First-principles data

V4Li5B10F2 [No. 166] was studied in r2SCAN, where its modulus of rigidity equals 61 GPa and its tensile modulus equals 152 GPa. In2Pr9As8 [No. 166] was studied in r2SCAN+rVV10, where its modulus of rigidity equals 43 GPa and its tensile modulus equals 107 GPa. Within r2SCAN+D4, BiLaLi2Te [No. 166] is found to have a modulus of rigidity of 10 GPa and a tensile modulus of 27 GPa. Within r2SCAN, AgMg6AlSn8B16O48 [No. 148] is found to have a modulus of rigidity of 84 GPa and a tensile modulus of 214 GPa. LaCa2LiSeS3 [No. 62] was studied in r2SCAN, where its modulus of rigidity equals 30 GPa and its tensile modulus equals 72 GPa. K3SiPo3 [No. 15] was studied in r2SCAN+rVV10, where its modulus of rigidity equals 9 GPa and its tensile modulus equals 23 GPa. HfThC2 [No. 166] was studied in PBEsol, where its modulus of rigidity equals 111 GPa and its tensile modulus equals 277 GPa. Within r2SCAN+rVV10, PdGaF7 [P21/c] is found to have a modulus of rigidity of 29 GPa and a tensile modulus of 69 GPa.